Computed values

* Al2SbAs [P-4m2], B on As's site, an ordered alloy: r²SCAN+rVV10 Bader charge on B for defect charge state q = 0 -2.83 e, Bader charge on B for defect charge state q = -2 -2.95 e
* tetragonal ordered In0.5Al0.5P [P-4m2, No. 115], B_P center: r²SCAN (remark: this charge state isn't settled) Bader charge on B for defect charge state q = 0 -1.61 e